## Ti6BTe2 [P-62m]
DFT-r2SCAN results
Fermi-level DOS projected onto Ti 3d orbitals (per eV per Ti atom): 1.48
Fermi-level DOS projected onto B 2p orbitals (per eV per B atom): 0.15
Fermi-level DOS projected onto Te 5s orbitals (per eV per Te atom): 0.009
Fermi-level DOS projected onto Te 5p orbitals (per eV per Te atom): 0.070

## RbCr$_{4}$TiSe$_{8}$ [C2/m]
DFT-r2SCAN results
formation energy: -1.0 eV atom⁻¹

## Mn$_{5}$(AsO$_{4}$)$_{3}$Cl [P6$_{3}$/m]
r2SCAN+U results
mean Bader effective charge Q$_{B}$ of Mn: 1.59 e
mean Bader effective charge Q$_{B}$ of As: 2.80 e
mean Bader effective charge Q$_{B}$ of O: -1.30 e
mean Bader effective charge Q$_{B}$ of Cl: -0.75 e

## EuAg$_{2}$ [Imma]
DFT-r2SCAN results
(ρλ)_max (worst transport axis): 24.2 ×10⁻¹⁶ Ω m²
spin polarization of the current: -8 %